Simulation summary

crystal; case; method; remark; length of the Mo–H bond [Å]; smallest bond length d(Mo–Mo) [Å]; largest bonded Mo–Mo distance [Å]; substrate–adsorbate bond distance d(Mo–C) [Å]; substrate–adsorbate bond distance d(Mo–Co) [Å]
adsorbate-free Mo(110); "surface Mo atom (bonded to H and 10 Mo, and to C and Co of the adsorbate; 0.1 Å above the adsorbate-free surface's top heavy atom) beside intact adsorbed CoCp2, θ = 0.89 nm⁻²"; r2SCAN+rVV10; partly dissociated, with a bond stretched by over 18%; 2.13; 2.71; 3.17; 2.26; 2.87